Calculated properties

monoclinic ReMo₃TaS₁₀ (space group Cm, no. 8), 2D sheet, 1 layer thick by r2SCAN+D3(BJ) => conduction band minimum below the vacuum level 4.78 eV
orthorhombic GaInS₂Se (space group Cmc2₁, no. 36), 2D sheet, 2 monolayers by PET-OMAD-S+D3(BJ) (machine-learned potential) => energy of cleavage 0.51 J/m2
triclinic Pt₄Ni₃Co (space group P1, no. 1) by PBEsol => density of states within about 0.4 eV of the Fermi energy 1.353 states/eV per atom, spin polarization around the Fermi energy -44.66 %, maximum atom-resolved spin moment 1.935 Bohr magnetons, mixing energy relative to NiPt and CoPt in the C2/m structure -0.047 meV atom⁻¹
triclinic PtNiSe₄ (space group P1, no. 1) by PBEsol => density of states within about 0.4 eV of the Fermi energy 0.410 states/eV per atom
hexagonal AlCu₃ (space group P6₃/mmc, no. 194), neutral copper vacancy, 24-atom supercell, Al-rich conditions by PBEsol => defect formation energy 0.87 eV
Hf5ZrCu10 (space group I4mm) by BLYP (remark: doubtful: it includes the strain energy of another functional's geometry) => mixing energy relative to Zr₃Cu₅ and Hf₃Cu₅ in the P4/mmm structure -1.534 meV atom⁻¹
monoclinic Tl₃SbAs₂Te₆ (space group C2/m, no. 12) by PBEsol (remark: doubtful: the gap is so narrow that the bands may be inverted) => CBM effective mass 0.08 m₀
K2Pb2Ge2O7 (space group P-3), neutral O vacancy (2-fold site), 26-atom cell, from the pure elements by HSE06 => defect formation energy 3.68 eV
tetragonal MgS(101) slab (space group P4₂/mnm, no. 136), film 10.5 angstroms in thickness by HSE06 => E_surf 0.63 J/m2
orthorhombic TiCaO₃ (space group Pnma, no. 62), scandium substituting for titanium, site fraction 1/8 by PBEsol (remark: doubtful) => substitution energy E_sub 1.98 eV
hexagonal Mo₃TaC₂N₂(11-20) slab (space group P-6m2, no. 187), film 4.3 angstroms in thickness by HSE06 => calculated band gap 0.00 eV
Y-124 (Cu₄YBa₂O₈) by r2SCAN+SOC => density of states within about 0.4 eV of the Fermi energy 0.215 states/eV per atom
Rb2PuCl6 (space group P-3m1), (10-10) surface, 12.5 Å film by PBEsol+SOC => conduction band minimum below the vacuum level 4.75 eV
Ta4Nb2C3 (space group P31m), neutral Ta vacancy (site 1 of 2), 27-atom cell, from the pure elements by r2SCAN => defect formation energy 5.48 eV
cubic OsTaSb (space group F-43m, no. 216) by PET-MAD-S 1.6+D3(BJ) (machine-learned potential) (remark: without LO-TO splitting) => highest phonon wavenumber at q = 0 (without LO–TO splitting) 208 1/cm
orthorhombic Ti₂NiO₅(001) slab (space group Cmcm, no. 63), film 14.8 angstroms in thickness by PBEsol => conduction band minimum below the vacuum level 4.02 eV